First-principles data

When CaLaCo4Zn6 (space group Cmmm) is calculated with r2SCAN, the formation energy per atom is -0.09 eV atom⁻¹. When LiZnSb (space group F-43m) is calculated with PBE, the density is 4.92 g/cm^3, the E_hull (compound itself excluded from the hull) is 7 meV atom⁻¹ and the atomization energy per atom is 2.17 eV atom⁻¹. Experimentally, LiZnSb (GaGeLi type, P63mc) has a density of 5.222 g/cm³. When InBi (space group P4/nmm) is calculated with r2SCAN+rVV10, the formation energy per atom is -0.03 eV atom⁻¹. We ran r2SCAN on TlAgF6 (space group P4_2/m) and found that its formation energy per atom is -1.51 eV atom⁻¹.